DFT results

ScAu2 in I4/mmm; DFT (r2SCAN); 300 K resistivity of 8-nm-wide square nanowires calculated with the r²SCAN functional: 23.6 micro-ohm cm
Ti3W2NiCu3 in I4mm; DFT (r2SCAN); 300 K resistivity of 8-nm-wide square nanowires calculated with the r²SCAN functional: 26.7 micro-ohm cm
Mg2Sc2Zr6C3N7 in Cmmm; DFT (r2SCAN); 300 K resistivity of 8-nm-wide square nanowires calculated with the r²SCAN functional: 47.1 micro-ohm cm
Ta2IrAl3 in P63/mmc; DFT (r2SCAN); 300 K resistivity of 8-nm-wide square nanowires calculated with the r²SCAN functional: 37.6 micro-ohm cm
LaRh in P63/mmc; DFT (r2SCAN); 300 K resistivity of 8-nm-wide square nanowires calculated with the r²SCAN functional: 56.2 micro-ohm cm